DFT results

DFT-LDA predicts that CdZnPF (P-6m2, hexagonal) has a DOS within ~0.2 eV of E_F of 0.097 states/eV per atom. r²SCAN+rVV10 predicts that HfNi2Si2 (I4/mmm, tetragonal) has a DOS within ~0.2 eV of E_F of 0.483 states/eV per atom.